HgZnSe2 (space group Cm), (010) surface, 6.2 Å film by HISS -> electron affinity 3.98 eV